Computed values

Ba<sub>2</sub>PtAuAl<sub>4</sub> (Amm2, orthorhombic), Au-197 Mossbauer data by r2SCAN => quadrupole splitting (Au) 1.85 mm/s, field gradient Vzz (Au) 17.0 ×10²¹ V/m², field gradient's asymmetry (Au) 0.40